{"compound": "skutterudite LaRu₄Sb₁₂(211) surface", "system": "Sb termination above LaRu (out of LaRu₂) and Sb", "method": "r²SCAN", "work function [eV]": 4.25}
{"compound": "orthorhombic NiSi₂P₃(011) surface", "space_group": "No. 44", "system": "P termination above Si", "method": "r²SCAN", "work function [eV]": 4.40}
{"compound": "orthorhombic Fe₂B₇(110) surface", "space_group": "No. 55", "system": "FeB₃ termination above Fe₂B₂", "method": "r²SCAN", "work function [eV]": 4.74}
{"compound": "cubic MnGa₄(110) surface", "space_group": "No. 229", "system": "MnGa₂ termination above 2 Ga", "method": "r²SCAN", "work function [eV]": 4.48}
{"compound": "orthorhombic CePdGa₃(110) surface", "space_group": "No. 63", "system": "Ga termination above 2 Ga", "method": "r²SCAN", "work function [eV]": 4.19}
{"compound": "L21 ScNi₂In(110) surface", "system": "ScNi₂In termination above ScNi₂In", "method": "r²SCAN", "work function [eV]": 4.01}
{"compound": "tetragonal V₃Ir₂Pt(100) surface", "space_group": "No. 123", "system": "Ir₂Pt termination above 3 V", "method": "r²SCAN", "work function [eV]": 4.53}
{"compound": "hexagonal Cu₁₀Sn₃(10-11) surface", "space_group": "No. 176", "system": "Sn termination above Cu", "method": "r²SCAN", "work function [eV]": 4.57}
{"compound": "orthorhombic SbP₂O₆(100) surface", "space_group": "No. 63", "system": "a half-occupied layer of Sb termination above 2 O", "method": "r²SCAN", "work function [eV]": 4.00}
{"compound": "tetragonal Sr₂Bi(101) surface", "space_group": "No. 139", "system": "Sr termination above Sr and Bi", "method": "r2SCAN+rVV10", "work function [eV]": 2.31}
{"compound": "NbPd3Zn2", "space_group": "P4/mmm", "system": "(001) surface, ending in half a plane of Pd over Zn, Pd and Nb", "method": "r²SCAN", "work function [eV]": 4.14}
{"compound": "cubic HfRuIrGa(100) surface", "space_group": "No. 216", "system": "a half-occupied layer of RuIr termination above HfGa", "method": "r²SCAN", "work function [eV]": 3.72}